Calculated properties

| crystal | space group | system | method | remark | result |
|---|---|---|---|---|---|
| Ca3Al2As4 | C2/c | substitutional Si impurity at the Al site (Si(Al)) | r2SCAN with HSE06 band edges | - | E(0/+) - E_VBM 1.34 eV; donor ionization energy (0/+) 0.39 eV; acceptor ionization energy (-/0) 1.41 eV; E_CBM - E(-/0) 0.32 eV |
| Cu2CdGeTe2S2 | C2 | substitutional Er impurity at the Cd site (Er(Cd)) | r2SCAN with HSE06 band edges | further charges may be stable; 4f levels left out | E(-/+) - E_VBM 0.95 eV; E_CBM - E(-/+) 0.09 eV |
| CaCu2O4 | I4_1/a | O self-interstitial (O(i)) | DFT-HSE06 | - | E(0/+) - E_VBM 0.58 eV; donor ionization energy (0/+) 1.69 eV |
| CaMg3SiN4 | I4_1/a | substitutional Al impurity at the Si site (Al(Si)) | DFT-HSE06 | further charges may be stable | acceptor ionization energy (-/0) 0.56 eV; E_CBM - E(-/0) 3.14 eV |
| skutterudite CoAs3 | Im-3 | substitutional Te impurity at the As site (Te(As)) | r2SCAN with HSE06 band edges | further charges may be stable | E(0/+) - E_VBM 0.59 eV; donor ionization energy (0/+) 0.02 eV |
| tetragonal SnO | - | H interstitial defect (H(i)) | DFT-HSE06 | - | E(0/+) - E_VBM 0.30 eV; donor ionization energy (0/+) 0.01 eV |
| Mg3MoN4 | Pmn21 | Mo vacancy | r2SCAN with HSE06 band edges | further charges may be stable | E(2+/3+) - E_VBM 0.08 eV; E_CBM - E(2+/3+) 4.18 eV; E(+/2+) - E_VBM 2.01 eV; E_CBM - E(+/2+) 2.25 eV; E(0/+) - E_VBM 2.70 eV; donor ionization energy (0/+) 1.56 eV |
| wurtzite AlN | - | substitutional Au impurity at the Al site (Au(Al)) | DD-RSH-CAM | - | E(+/2+) - E_VBM 0.34 eV; E_CBM - E(+/2+) 6.13 eV; E(0/+) - E_VBM 1.84 eV; donor ionization energy (0/+) 4.63 eV; acceptor ionization energy (-/0) 2.55 eV; E_CBM - E(-/0) 3.92 eV |